Simulation summary

1. HfZrSe2Te2 [C2/m], two-dimensional crystal, 2L: PBE+D3(BJ) electronic density of states near the Fermi level (within about 0.2 eV) 0.180 states/eV per atom
2. TaWMo3 [Cm]: r²SCAN electronic density of states near the Fermi level (within about 0.2 eV) 0.438 states/eV per atom